A neutral H interstitial in Mo3Ni2N (P4132) (24-atom cell, from the pure elements) was studied in WC (remark: doubtful: it includes the strain energy of another functional's geometry), where its ΔE_f equals 0.0 eV.
A 2D form of SnBiSbTe₄ (P2/m, no. 10) (2 ML) was studied in rev-vdW-DF2, where its ionization potential equals 5.0 eV.
A neutral N vacancy defect (3-fold site) in SrHf₃N₄ (P6₃/mmc, no. 194) (48-atom supercell) was studied in hybrid DFT (HSE06), where its D(E) averaged from about 0.4 eV below to about 0.4 eV above E_F equals 0.228 states/eV per atom.
A neutral Mn vacancy defect in MnCl₂Br₂ (P1̄, no. 2) (vs. pure elements, 30 atoms/cell) was studied in hybrid DFT (HSE06) (remark: doubtful: it includes the strain energy of another functional's geometry), where its ΔE_f equals 3.9 eV.